According to r²SCAN, BaScPdCd in R3m has a lowest optical phonon at the zone centre (negative if imaginary) of 64.56 cm⁻¹. According to optB86b-vdW, Cs4KClI4 in Immm (remark: doubtful: it includes the strain energy of another functional's geometry) has an energy of mixing from Cs5ClI4 and K5ClI4 in the Immm structure of 8.556 meV/atom. At the GGA-PBEsol level, BaCa4Cd in P4/mmm shows a density of states within about 0.2 eV of the Fermi level of 1.150 states/eV per atom, a shear modulus (Hill average) of 10.32 GPa, a Young's modulus (Hill average) of 26.14 GPa, an elastic constant C11 of 33.65 GPa, an elastic constant C12 of 8.81 GPa and an elastic constant C13 of 14.86 GPa. At the HSE level, AuAs in I4/mmm (in the unit cell of AuSb) shows a density of states within about 0.2 eV of the Fermi level of 0.332 states/eV per atom and a mean Fermi velocity of 10.07 10⁵ m/s. According to LDA, CoNiHg2 in P4/mmm (remark: not the ground state; doubtful: it relaxed to a cell whose proportions differ from the given one's by over 8%) has a volume of 14 Å³/atom. According to GGA-PBEsol, VWC in P31m (in the unit cell of TiWC) has a resistivity at 300 K of 41 μΩ cm. According to r²SCAN+rVV10, BaPbI in R-3m (ε_[11-20] = +2%, uniaxial) has an energy relative to the unstrained cell of 1.245 meV/atom and a uniaxial stress, positive in tension of 0.459 GPa. At the AM05 level, Ba4SbAs in P4/mmm shows a volume of 40 Å³/atom.